DFT results

DFT (r2SCAN) gives MgBe$_{2}$As$_{2}$ (space group P-3m1, no. 164) a κ$_{L}$ along the highest-κ direction at room temperature (r2SCAN, BTE) of 13.44 W/m-K and a lattice thermal conductivity enhancement on isotopic purification at room temperature (r2SCAN) of 1.0 %. r2SCAN+rVV10 gives BaSrMgAs$_{2}$ (space group Cmc2$_{1}$, no. 36) a κ$_{L}$ along the highest-κ direction at room temperature (r2SCAN, BTE) of 3.27 W/m-K.